Simulation summary

compound & space group & system & functional & CBM effective mass [m_e] \\
\hline
Mo$_4$SSe$_5$Te$_2$ & Pm & uniaxial [010] strain of -2.25% & LDA & 0.53 \\